r2SCAN+rVV10 run on hydroxylated bixbyite Y2O3(111), with 3.1 bridging OH per nm², surface O atom (bonded to 3 Y, and to In of the adsorbate; 0.2 Å below the adsorbate-free surface's top heavy atom; one of 2 alike) beside the adsorbed product of the step O-H* + InMe3 → O-InMe2* + CH4, coverage 0.52 per nm² (remark: the product may have lower forms) finished: minimum O–Y bond length = 2.30 angstrom, max. O-Y bond distance = 2.56 angstrom, distance from surface O to the bonded In atom of the adsorbate = 2.21 angstrom